Calculated properties

Q: What does rev-vdW-DF2 give for a (11$\bar{2}$0)-oriented surface of rhombohedral Pb$_4$SSe$_4$Sn in No. 160 (8.5 Å film)?
A: The ionization potential is 4.69 eV.

Q: What does revTPSS give for a (100)-oriented surface of orthorhombic AsIrTe in No. 31 (17.7 Å film) (remark: doubtful: it includes the strain energy of another functional's geometry)?
A: The surface energy per unit area is 1.41 J m⁻².

Q: What does MS-PBEl give for a (110)-oriented surface of tetragonal CuHf$_3$ in No. 123 (11.0 Å film) (remark: doubtful: it includes the strain energy of another functional's geometry)?
A: The surface energy per unit area is 1.84 J m⁻².

Q: What does r2SCAN give for a neutral Li interstitial in Ba4Bi2O in P21/m (28-atom cell, from the pure elements) (remark: doubtful)?
A: The defect formation energy is 0.65 eV.

Task: estimate the HSE03 result for Cr substituting for Nb (4-fold site) in Nb5Si3 in Fmmm (1 in 20).
Answer: density of states N(E) averaged over approximately E$_F$ ± 0.4 eV 0.333 states/eV per atom, spin polarisation of the electronic states near the Fermi level 7.92 %, net spin magnetisation per cell 2.046 μ_B and highest spin moment of any atom 2.937 μ_B

Q: What does r2SCAN give for a (010)-oriented surface of monoclinic In$_2$Mg in No. 8 (6.7 Å film)?
A: The surface energy per unit area is 0.48 J m⁻².

Task: estimate the r2SCAN+rVV10 result for hexagonal MoS$_2$Se$_2$V in No. 187.
Answer: density of states N(E) averaged over approximately E$_F$ ± 0.4 eV 0.314 states/eV per atom, spin polarisation of the electronic states near the Fermi level -23.04 % and highest spin moment of any atom 0.998 μ_B

Task: estimate the r2SCAN result for monoclinic K$_2$MgSe$_4$Zr in No. 10.
Answer: formation energy from the elements -1.56 eV per atom

Q: What does r2SCAN give for Mo incorporated on the Si sublattice (12-fold site) in C49 Si$_2$Ti in No. 63 (25% Mo)?
A: The unit cell dimension a is 3.869 Å, the unit-cell edge length b is 13.01 Å, the c-axis length is 3.502 Å, the mean distance between the dopant and its 12 nearest neighbours is 2.732 Å and the change in average atomic volume is 3.526 %.

Q: What does r2SCAN give for cubic NpSe in No. 225 (remark: doubtful: it includes the strain energy of another functional's geometry)?
A: The formation energy from the elements is -1.58 eV per atom.

Q: What does PET-MAD-S 1.6 (machine-learned potential) give for a (110)-oriented surface of cubic InPdPtY in No. 216 (9.5 Å film)?
A: The surface energy per unit area is 0.98 J m⁻².

Q: What does rVV10 give for Zn incorporated on the Mo sublattice in 2H-MoS$_2$ in No. 194 (1 in 18)?
A: The substitution energy E$_{sub}$ is 4.94 eV.

Task: estimate the PET-OMat-S (machine-learned potential) result for tetragonal P$_4$Sc$_5$Se in No. 87.
Answer: bulk modulus B$_0$ 94 GPa

Q: What does r2SCAN+D3(BJ)+SOC give for a neutral Ne interstitial defect in hexagonal AlCTaTi in No. 187 (32-atom cell)?
A: The density of states N(E) averaged over approximately E$_F$ ± 0.4 eV is 0.306 states/eV per atom.

Q: What does HISS give for rhombohedral NPbTi$_2$ in No. 166?
A: The calculated E$_{gap}$ is 0.00 eV.

Task: estimate the HSE06 result for monoclinic Mn$_3$Pd$_7$ in No. 12 (remark: not the ground state).
Answer: magnetization M 1.43 μ_B/atom

Q: What does optB88-vdW give for a sheet of PdSnSe3 in P21/m (2 layers)?
A: The cleavage energy is 0.41 J m⁻².

Q: What does LDA give for a (100)-oriented surface of triclinic Cl$_3$Rb in No. 2 (5.5 Å film)?
A: The E$_{vac}$ − E$_{CBM}$ is 4.58 eV.

Task: estimate the r2SCAN result for B incorporated on the Ge sublattice in chalcopyrite CdGeP$_2$ (1 in 8).
Answer: unit cell dimension a 5.722 Å, c-axis length 10.62 Å, mean distance between the dopant and its 4 nearest neighbours 2.021 Å and change in average atomic volume -3.311 %

Q: What does optB88-vdW give for the (010) surface of AgZnInSe3 in Cm (4.1 Å film)?
A: The ionization potential is 5.69 eV.

Task: estimate the LDA result for a (100)-oriented surface of tetragonal Bi$_2$CuO$_4$ in No. 139 (5.9 Å film) (remark: doubtful: it includes the strain energy of another functional's geometry).
Answer: surface energy per unit area 1.14 J m⁻²

Task: estimate the LDA result for vanadium incorporated on the Sn sublattice in a sheet of S$_6$Sn$_2$Ti (25% V).
Answer: work function φ 6.21 eV

Task: estimate the r2SCAN+SOC result for a neutral vacant Si site in tetragonal CaGePd$_2$Si in No. 129 (40-atom cell, from the pure elements).
Answer: defect formation energy 1.77 eV

Q: What does PET-OMat-S (machine-learned potential) give for Zr2Mo3Ge4 in P21/c (remark: without LO-TO splitting)?
A: The maximum zone-center phonon frequency (no LO-TO splitting) is 281 cm^-1.

Task: estimate the SevenNet-l3i5 (machine-learned potential) result for a (100)-oriented surface of orthorhombic Cu$_2$I$_3$Rb in No. 62 (13.9 Å film).
Answer: surface energy per unit area 0.05 J m⁻²

Task: estimate the SOGGA result for Pt incorporated on the Pd sublattice (site 1 of 3) in monoclinic Ca$_3$La$_3$Pd$_4$ in No. 5 (1 in 12) (remark: doubtful: it includes the strain energy of another functional's geometry).
Answer: substitution energy E$_{sub}$ -0.60 eV

Q: What does r2SCAN+D3(BJ) give for I substituting for S (site 2 of 3) in Sr2SiS4 in P21/m (1 in 16)?
A: The substitution energy E$_{sub}$ is 1.75 eV.

Task: estimate the PBEsol result for Zr3PtPd2Al3 in P-62m.
Answer: lowest zone-centre optic mode frequency (negative when imaginary) 107.3 cm^-1

Q: What does vdW-DF-C09 give for tetragonal I$_4$LiMnNa in No. 82 (remark: doubtful: it includes the strain energy of another functional's geometry)?
A: The formation energy from the elements is -1.17 eV per atom.

Q: What does MS0 give for tetragonal AuCIrSr$_2$ in No. 123?
A: The density of states N(E) averaged over approximately E$_F$ ± 0.4 eV is 0.341 states/eV per atom.

Task: estimate the LDA result for tetragonal Ca$_2$Ga$_4$InZn$_3$ in No. 115.
Answer: density of states N(E) averaged over approximately E$_F$ ± 0.4 eV 0.305 states/eV per atom

Task: estimate the r2SCAN+SOC result for a (100)-oriented surface of orthorhombic Ag$_3$Au$_2$ in No. 43 (9.7 Å film) (remark: doubtful).
Answer: density of states N(E) averaged over approximately E$_F$ ± 0.2 eV 0.248 states/eV per atom